PBEsol run on α-cristobalite SiO2(101) with 4.9 single silanols per nm², band of the Si-O stretch of OH bonded to Si (mixed with the bend of OH bonded to Si; motion of the slab's own bonds; the lower in wavenumber of 2 such; 2 modes per cell) at the reacting site before the step O-SiMe3* + SiH2Cl2 → O-SiH2Cl* + SiMe3Cl (earlier: SiMe3(NMe2) binds at O-H and loses NMe2 as HNMe2), 1.6 nm² cell (remark: such values missed their lab check in r2SCAN+rVV10) finished: intensity-weighted mean harmonic frequency = 884 cm⁻¹
r2SCAN+rVV10 run on (0001)-oriented β-Si3N4 covered by NH2 and NH species at respective areal densities of 6.0 and 6.0 per nm², etch step (*N)2(*NH)Si(OH) + H2O(g) + NH3(g) → (*N)2Si(OH)2···*NH2 + NH3(g) (H2O adding across the Si-N back bond (to *NH), with NH3 as the proton's relay), 1.50 nm² cell (remark: the saddle covers only a later part of the step) finished: Si-O distance at the transition state (a bond that the reaction forms) = 1.76 Å, transition-state N-H distance, shorter of the two bonds made = 1.04 Å, N···H distance in the TS, longer of the two bonds that form = 1.38 Å, scissile O–H bond length in the transition structure = 3.41 Å, scissile N–H bond length in the transition structure = 1.25 Å, lower-bound value of the transition structure's imaginary frequency = 777 cm⁻¹
ωB97M-V/C-PCM//B3LYP-D4 run on rupture of the silicon–oxygen bond of the low-k organosilicate model compound Si(CH3)2(OH)-OSi(OH)3 by the combined action of H3PO4 and H3O⁺ in an aqueous medium, 3 further explicit waters, etchant at 1 mol/L, its parts already together, associative path (remark: this method missed its lab check) finished: Gibbs free energy of activation ΔG‡ at 25 °C for the greatest climb from the reactants or any previously reached minimum = 102.8 kJ mol⁻¹, decadic logarithm of the Eyring–Polanyi rate per bond in s⁻¹ at 25 °C with the pre-formed etchant complex at 1 mol dm⁻³ = -5.2
r2SCAN run on amorphous In-Ga-O with In:Ga = 2:1, O atom (bonded to 3 In and 1 Ga at 1.92 to 2.24 Å), defect-free, quenched sample 3 (remark: such values missed their lab check; a learned potential made the glass) finished: ¹⁷O C_Q = 2.03 MHz, EFG asymmetry parameter η = 0.51
DD-PBE0 on HSE06 geometries run on baddeleyite (zirconium(IV) oxide), nearest-neighbor N_O–N_O pair, charge +2, spin 1, on the O site with 3 Zr at a mean 2.09 Å and the O site with 3 Zr at a mean 2.09 Å, about C1 symmetry, nucleus: Zr with 6 O at 2.03 to 2.31 Å and 1 N at 2.35 Å, 3.13 Å from the atom with the most spin (remark: the ground state is unsure; the isotropic part is numerically unsure by about 3 MHz; the isotropic part lacks core polarization) finished: isotropic component of the ⁹¹Zr hyperfine tensor = -21.9 MHz
r2SCAN+rVV10 run on vitreous WO3, one Ar atom, at one cell's bottleneck, centred 2.92 Å from the nearest atom of the undisturbed glass, closest contact Ar to O 2.99 Å (remark: a learned potential made the glass; its cells are open ones, with large voids) finished: site-to-site jump distance across the barrier = 4.6 Å, maximum net host-atom displacement Δr_max for the jump = 0.0 Å, diffusion barrier of that individual hop from its less stable site, with coarser settings = 0.10 eV, activation energy for that single hop out of the deeper well (coarser computational settings) = 0.12 eV
PBEsol on r2SCAN+rVV10 geometries run on Zr-substituted perovskite PbTiO3 (2 Zr on Ti sites per 8 formula units), one quasi-random cell, stress-free, space group P4mm, pseudocubic axes a ≤ b ≤ c (remark: not checked against measurements; functionals give different forms of the perovskite cell) finished: average BEC of Ti along a = 5.74 e, average Ti Born charge Z* parallel to b = 5.74 e, average Born effective charge of Ti along the c axis = 5.04 e, average BEC of O along a = -3.19 e, average O Born charge Z* parallel to b = -3.19 e, average Born effective charge of O along the c axis = -2.83 e
rev-vdW-DF2//r2SCAN+rVV10 run on fluorinated wurtzite ZnO(10-10) with 11.9 F/nm², ligand transfer F* + In(CH3)3 → CH3* + InF(CH3)2, which hands CH3 to a top Zn atom (originally bonded to 4 F and 1 O), 1.34 nm² cell (remark: r2SCAN+rVV10 missed its lab check on barriers; a higher saddle may lie on the way; a more strongly bound state lies off this path; the barrier may be largely the molecule's release from another site; the surface is metastable, as it has a lower form) finished: highest overall barrier between any state and a later state, with the desorption step counted = 1.37 eV
HISS run on sapphire (aluminum(III) oxide), point defect C_O, net spin 1 μB at charge -1 and 0 μB at charge -2, in a metastable form at charge -1 (remark: such values missed their lab check) finished: vertical emission energy for recombination of a conduction band electron with the defect in charge state -1 = 3.02 eV, optical ionization energy (vertical) for electron detrapping from charge -2 = 6.01 eV, vertical emission energy for radiative capture of a hole by the defect in charge state -2 = 3.44 eV, vertical absorption energy for exciting a valence band electron to the defect at charge -1 = 6.42 eV
ωB97M-V//r2SCAN+rVV10 run on bare (010) face of beta-phase Ga2O3, ligand transfer O* + Hacnac → O-H* + acnac* (acnac = 4-iminopent-2-en-2-olate), which hands acnac to a top Ga atom (originally bonded to 3 O), 1.37 nm² cell (remark: not checked against measurements; the surface is metastable, as it has a lower form) finished: initial-state adsorption energy E_ads (negative values indicate binding) = -2.64 eV, energy of reaction, separated reactants to product = -3.06 eV, reaction energy for the most stable surface form found, from separated reactants to product = -4.01 eV
PBEsol run on NbN (Fm-3m), in shear on (110) along [001], other stresses relaxed (remark: not checked against measurements; in r2SCAN the structure is unstable, or nearly so, even before it's strained; another distortion may set in much earlier; the structure may change to another form before the highest stress; earlier instabilities weren't tested) finished: critical engineering shear strain at the stress peak = 49 %
r2SCAN run on amorphous Ga-Zn-O with Ga:Zn = 2:1, H atom (neighbours Ga at 1.60 Å (which has 3 O), Zn at 1.93 Å (3 O); nearest O at 2.73 and 2.74 Å) at an O vacancy holding two H (charge 0; as two H on metals; the missing O was bonded to 2 Ga and 2 Zn; nearest metals Ga at 2.2 Å, Ga at 2.4 Å, Zn at 2.5 Å, Zn at 2.6 Å and Ga at 3.6 Å) (remark: such values missed their lab check, which had only other elements; a learned potential made the glass) finished: ²H NMR quadrupolar coupling parameter C_Q = 0.065 MHz, EFG asymmetry parameter η = 0.29
PBEsol on rescaled r2SCAN geometries run on Ru (P63/mmc), Ti-F pair (Ti on Ru's site and F off-centre on a vacant Ru site), 96-site supercell, 1.98 Å apart, on lattice sites 2.65 Å apart, sharing 2 host neighbours, F beside 2 Ru (remark: the same calculation in r2SCAN missed its lab check on indium's pairs in Cu and Ag; may include binding to the vacancy beside F; the interaction reaches far, so further shells and periodic images may matter) finished: binding energy of the complex (positive if association is favoured) = 0.963 eV
r2SCAN run on 2H-tungsten(IV) sulfide, point defect Cl_S, net spin 0 μB at charge +1 and 1 μB at charge 0 (remark: from an extrapolated curve; such barriers missed their lab check, and real ones can be far lower) finished: classical electron capture barrier at charge +1 from the configuration coordinate diagram = 0.04 eV
optB88-vdW on rev-vdW-DF2 geometries run on bare Al(111) substrate, ordered monolayer of the carboxylic acid C7HF5O2 (R-COOH → RCOO* + ½ H2, R = pentafluorophenyl), 4.15 molecules per nm², 2 per cell (remark: not checked against measurements; a thicker slab binds a little more weakly) finished: per-molecule reaction energy ΔE_r (from the uncoated surface and gaseous reactant, ΔE_r < 0 favorable) = -2.66 eV
harmonic transition-state theory on r2SCAN+rVV10//rev-vdW-DF2 run on elementary step Al(CH3)Cl2* → Al(CH3)Cl* + Cl* on the Al/Cu-terminated θ-CuAl2(101) surface (remark: the same calculation in rev-vdW-DF2 missed its lab check on barriers) finished: log10 k_f(200 °C) in s⁻¹ = 12.6, log10 k_f(300 °C) in s⁻¹ = 12.7, log10 k_f(400 °C) in s⁻¹ = 12.8, lg(k_rev/s⁻¹) at 300 °C, site-normalised, unit coverages = 12.2, common logarithm of the reaction probability per molecule striking the surface from the gas at 300 °C = 0.0
r2SCAN run on non-crystalline In–Ga–Zn oxide with [In]:[Ga]:[Zn] = 1:1:4, Zn atom (bonded to 4 O; 1.83 Å from the defect) at an O vacancy (charge +2; the missing O was bonded to 1 In and 3 Zn; nearest metals Zn at 1.8 Å, Zn at 2.0 Å, Zn at 2.2 Å, In at 2.4 Å and Ga at 3.5 Å) (remark: such values missed their lab check; a learned potential made the glass) finished: nuclear quadrupole coupling constant C_Q of ⁶⁷Zn = 17.8 MHz, EFG asymmetry parameter η = 0.86
PW6B95-D3(BJ)//ωB97X-D3(BJ) run on gas-phase formation of Mo(CH3S)F5 and HF from MoF6 and CH3SH by protonolysis (remark: the same calculation in ωB97M-V missed its lab check on activation energies) finished: enthalpy of activation at 298 K (singlet pathway, from separated reactants) = 52.9 kJ mol⁻¹
HSE06 run on arsenic vacancy with 2 added hydrogen atoms near the interface of Al2O3 on As-terminated GaAs(001), 0.7 Å into the GaAs from interface 1, the upper As-terminated (001) face of GaAs against Al2O3 (remark: one site in one model; this method missed its lab check) finished: (+1/-1) charge transition level above the VBM of GaAs = 0.43 eV
LAK on r2SCAN geometries run on amorphous In-Ga-Zn oxide (In:Ga:Zn = 10:1:1), O atom (bonded to 2 In and 2 Zn; 3.33 Å from the defect) at an O vacancy holding one H (charge +1; as H on metal; the missing O was bonded to 4 In; nearest metals In at 2.1 Å, In at 2.1 Å, In at 2.5 Å, In at 2.9 Å and Zn at 3.7 Å) (remark: such values missed their lab check; a learned potential made the glass) finished: ¹⁷O C_Q = 1.67 MHz
ωB97X-D3(BJ) run on prereaction complex for the ligand exchange WH3Cl2(g) + AlH3(g) → WH4Cl(g) + AlH2Cl(g), doublet finished: ΔS with respect to the free reactants at 298 K and 1 bar = -138.6 J/(mol K), tungsten–aluminum interatomic distance for the additional bond joining the reactants = 2.67 Å, bond order (Mayer) of the additional W···Al bonding interaction between the reactants = 0.55, H–Al bond length for the shorter additional bond between the two reactants = 1.84 Å, H-Al Mayer bond index for the shorter of the additional bonds between the reactant fragments = 0.31, hydrogen–aluminum interatomic distance (longer additional reactant–reactant bond) = 2.08 Å
r2SCAN run on divanadium nitride (P-31m), Rh_i diffusion (remark: not checked against measurements) finished: migration energy in the (001) plane = 2.08 eV, activation energy for migration in three dimensions = 2.90 eV, highest saddle-point energy along the Rh diffusion path relative to bulk Rh = 6.48 eV
RPBE run on Au diffusion in bulk fcc Rh (remark: the same calculation in r2SCAN missed its lab check) finished: sum of migration energy and any defect formation energy = 3.19 eV
r2SCAN run on Ta2AlC (P63/mmc), Cl trapped at a vacancy of Al, Cl next to 3 Ta (remark: rough, from a coarse k-mesh) finished: defect relaxation volume = 5.7 Å³
r2SCAN run on copper (Fm-3m), ordered S-for-Cu substitution (1 per 16 Cu sites), neutral Cu15S cell of symmetry Im-3m, in tension along [110], other stresses relaxed finished: [001] lateral strain at a longitudinal tensile strain of 1% = -0.9 %, [001] lateral strain at a longitudinal tensile strain of 2.5% = -2.3 %, [001] lateral strain at a longitudinal tensile strain of 5% = -4.6 %, [001] lateral strain at a longitudinal tensile strain of 6.2% = -5.9 %, [001] lateral strain at a longitudinal tensile strain of 7.5% = -7.2 %, [001] lateral strain at a longitudinal tensile strain of 8.8% = -8.6 %
r2SCAN on HSE06 geometries run on monoclinic hafnium(IV) oxide (P21/c), nearest-neighbor Ti_Hf–O_i pair, charge -1, spin 1/2, about C1 symmetry, nucleus: Ti with 7 O at 1.86 to 2.52 Å, part of the defect, 3.61 Å from the atom with the most spin (remark: transition-metal guests' couplings missed their lab check; this charge is never the stable one; in a test radical the isotropic part was over 25% off the all-electron value) finished: isotropic part of the ⁴⁷Ti hyperfine tensor = -0.12 MHz, dipolar hyperfine constant T for ⁴⁷Ti (A∥ = a_iso + 2T) = -0.07 MHz
r2SCAN on rescaled RPBE geometries run on cobalt metal (Fm-3m), point defect Ar_i, ferromagnetic, under 1 bar of Ar, if no compound forms (remark: not checked against measurements; the small cell strains the interstitial, raising its energy; this functional tends to overestimate metals' moments) finished: log10 of the argon solubility (atoms per host atom) at 100 °C = -161.6, log10 of the argon solubility (atoms per host atom) at 400 °C = -92.7, log10 of the argon solubility (atoms per host atom) at 800 °C = -60.7
ωB97M-V/SMD//B3LYP-D4 run on transition state 1 of F⁻-driven Si-N bond cleavage in SiF3-NHSiH3 (cluster model of Si3N4) in water, 6 further explicit waters, etchant at 1 mol/L, associative path; at this point: Si-F forms finished: bond order (Wiberg) of the Si–N linkage to the departing fragment = 0.86, IAO charge on the central Si atom = 2.07 e, intrinsic atomic orbital (IAO) charge of the departing nitrogen = -1.22 e
HSE06 on r2SCAN geometries run on amorphous Ga-Zn-O with Ga:Zn = 1:5, O atom (bonded to 4 Zn; 2.86 Å from the defect) at interstitial H (charge +1; as a hydroxyl; nearest metals Zn at 2.5 Å, Zn at 2.5 Å, Ga at 2.7 Å, Zn at 2.9 Å and Zn at 3.3 Å) (remark: such values missed their lab check; a learned potential made the glass) finished: ¹⁷O C_Q = -1.47 MHz
PBEsol on HSE06+D3(BJ) geometries run on single-layer MoS2 with an amorphous HfO2 overlayer, O vacancy (charge +2; 5.1 Å into the amorphous HfO2 from the interface; nearest its centre are O at 1.9 Å, O at 2.0 Å and Hf at 2.2 Å) in a stack (remark: atoms' shifts narrowly missed their lab check; one small model of the interface; includes a wider rearrangement of the stack) finished: initial-state O 1s XPS shift produced by the defect at a single atomic site 1.9 Å from its center = 0.59 eV, initial-state O 1s XPS shift produced by the defect at a single atomic site 2.0 Å from its center = 0.39 eV, initial-state Hf 4f XPS shift produced by the defect at a single atomic site 2.2 Å from its center = 0.38 eV, initial-state O 1s XPS shift produced by the defect at a single atomic site 2.3 Å from its center = 0.63 eV, initial-state Hf 4f XPS shift produced by the defect at a single atomic site 2.3 Å from its center = 0.33 eV, initial-state O 1s core-level shift (CLS) in binding energy due to the defect for a single atom at 2.4 Å from its centre (lower in value of 2 inequivalent sites there) = 0.24 eV
RPBE//rev-vdW-DF2 run on SiH4* + Br* → SiH3* + HBr* on Si-terminated NbSi2(10-12) with a Br precoverage of 6.5 per nm², 1.53 nm² cell (remark: the barrier may be too high, as the path starts above the reactants' lowest state; the surface itself rearranges; the layer rearranges into a higher form than its reference, and a lower one may exist; it binds differently on the clean surface; the clean surface's value is doubtful) finished: transition-state destabilisation relative to the clean surface, both energies referenced to the gas (positive = less stable) = 2.31 eV
r2SCAN run on C at the bcc W Σ13 (431)[-111] symmetric tilt boundary, one solute atom per 1.02 nm² (remark: not checked against measurements) finished: free surface segregation energy E_seg (bulk W interstitial reference, most stable site on either fracture surface, exothermic negative) = -2.39 eV